DFT results

1. Ag2CrO4 (Fd-3m): r2SCAN K/μ 6.34, vl 4.35 km s⁻¹, transverse sound velocity 1.57 km s⁻¹, average elastic wave velocity vm 1.79 km s⁻¹, Debye temperature TD 226 K, theoretical minimum κL 0.76 W m-1 K-1
2. BaIn2Al2 (P4/nmm, No. 129): r2SCAN average QTAIM atomic volume of Ba 28.3 Å3, average QTAIM atomic volume of In 32.0 Å3, average QTAIM atomic volume of Al 20.5 Å3